First-principles data

At the HSE06 ΔSCF on r²SCAN+rVV10 geometries level, an O atom (in C9H24HfN3O3; bonded to 2 O, and to Hf of the surface) of the adsorbed product of the step O-Hf(NEtMe)3* + O3 → O-Hf(NEtMe)2(NMeCHMe-OOOH)* (earlier: Hf(NEtMe)4 binds at O-H and loses NEtMe as HNEtMe) on HfO2(-111) (monoclinic, hydroxylated, 2.3 terminal OH nm⁻² + 2.3 bridging OH nm⁻²) (coverage 0.76 per nm²) (remark: its lab check passed, but had no case like this; the product may have lower forms; less sure, as electrons probably drifted into a level that the hole pulls down) shows a binding energy Eb of the oxygen 1s level with respect to the vacuum level of the surface without adsorbates (calibrated to one measured line) of 540.68 eV and an O 1s chemical shift referenced to the substrate's own O 1s line of 5.49 eV.
At the r²SCAN ΔSCF on r²SCAN+rVV10 geometries level, an O atom (in C3H9O3Si; bonded to O and C; accepting an H bond from O) of the adsorbed product of the step O-SiMe3* + O3 → O-SiMe2(OOOMe)* (earlier: SiMe3(NMe2) binds at O-H and loses NMe2 as HNMe2) on α-cristobalite SiO2(101) with 4.9 single silanols per nm² (coverage 0.61 per nm²) (remark: its lab check passed, but had no case like this; the product may have lower forms; less sure, as electrons probably drifted into a level that the hole pulls down) shows a binding energy Eb of the oxygen 1s level with respect to the vacuum level of the surface without adsorbates (calibrated to one measured line) of 540.16 eV, an O 1s chemical shift referenced to the substrate's own O 1s line of 2.19 eV and a final-state relaxation term in BE(O 1s) − BE(substrate O 1s) of -0.38 eV.